formula, system, functional, remark, r(Co–Cl) within the adsorbate [angstrom]
Co(tmeda)(C2H4)Cl adsorbed on Co(0001), tmeda: tetramethylethylenediamine, rev-vdW-DF2, "a bond is so stretched that an adsorbate may be little more than its pieces; some starts fell apart, so it may be short-lived", 2.33